First-principles data

We ran GGA-PBE on Co3Ir [Pm-3m] (remark: doubtful) and found that its alloy formation energy referenced to the Fm-3m phases of iridium and cobalt is 30.20 meV/atom.